Calculated properties

SnPbS₂ (R3̄m, #166) was studied in SCAN0, where its calculated minimum direct band gap equals 0.900 eV.

TiNbZr₄Zn₆ (I4/mmm, #139) was studied in DFT (LDA), where its N(E) within ~0.4 eV of E_F equals 0.720 states/eV per atom.